Crystal, Symmetry, Case, Functional, Remark, Result
monoclinic hafnium oxide, -, "pair made of a Sn substitutional on Hf and a C substitutional on O, on the O site with 3 Hf neighbours at a mean 2.08 Å, net spin 0 μB at charge +2 and 1 μB at charge +1, in a metastable form at charge +2", r2SCAN meta-GGA, one charge is never the lowest (negative U), configuration-coordinate difference ΔQ between the q = +2 and q = +1 equilibrium geometries 3.22 amu^½ Å; maximum atomic displacement between charge states +2 and +1 0.30 angstrom
alpha-Al2O3, R-3c, "Te on O's site, net spin 0 μB at charge +4 and 1 μB at charge +3", r2SCAN meta-GGA, it has rearranged away from the named sites; one charge is never the lowest (negative U); an unsure charge correction, configuration-coordinate difference ΔQ between the q = +4 and q = +3 equilibrium geometries 2.92 amu^½ Å; maximum atomic displacement between charge states +4 and +3 0.23 angstrom
HfO₂/GaAs(110) with Ga_As near the interface, -, "3.1 Å into the GaAs from interface 1, the upper (110) face of GaAs against HfO2, at a site bonded to 4 Ga", HSE06 hybrid DFT, one site in one model; this method missed its lab check; includes rebonding, configuration-coordinate difference ΔQ between the 0 and -2 charge states 18.2 amu^½ Å
zinc-blende SiGe, F-43m, "vacancy of Ge next to interstitial H, an ordered alloy, net spin 0 μB at charge -1 and 1 μB at charge -2", HSE06 hybrid DFT, the same atoms are lower as another defect; the spin is unsure, configuration-coordinate difference ΔQ between the q = -1 and q = -2 equilibrium geometries 3.18 amu^½ Å; maximum atomic displacement between charge states -1 and -2 0.30 angstrom
4H-silicon carbide, -, "pair made of a H interstitial defect and a vanadium substitutional on Si, on the quasi-cubic site of Si, net spin 1 μB at charge -1 and 2 μB at charge -2", HSE06 hybrid DFT, -, configuration-coordinate difference ΔQ between the q = -1 and q = -2 equilibrium geometries 0.59 amu^½ Å; maximum atomic displacement between charge states -1 and -2 0.07 angstrom
near-interfacial O_i defect in an a-Al₂O₃/a-In₃GaZn₂O₈ stack, -, "2.7 Å into the amorphous In3GaZn2O8 from interface 1, bonded to 1 In + 1 O + 1 Zn at charge +1, bonded to 2 Ga + 1 In at charge -2", HSE06 hybrid DFT, one site in one model; one charge is only metastable; the glass itself may hold the carrier; the defect moves or rebonds away from this site; not converged with the cell's size; this method missed its lab check; includes rebonding, configuration-coordinate difference ΔQ between the 0 and -1 charge states 22.6 amu^½ Å
diamond cubic Si, Fd-3m, "Sn on Si's site next to interstitial Ni, net spin 1 μB at charge +1 and 0 μB at charge 0", r2SCAN meta-GGA, the pair isn't bound at some charges; one charge would lose its carrier to a band; depends on the cell's size, configuration-coordinate difference ΔQ between the q = +1 and q = 0 equilibrium geometries 1.52 amu^½ Å; maximum atomic displacement between charge states +1 and 0 0.17 angstrom